DFT results

- InAsS4, sheet, +1% biaxial strain in its plane: PBEsol (remark: doubtful: the average over energy may be far from the value at the Fermi level itself, and can even change the other way) density of states within about 0.2 eV of the Fermi level 0.411 states/eV per atom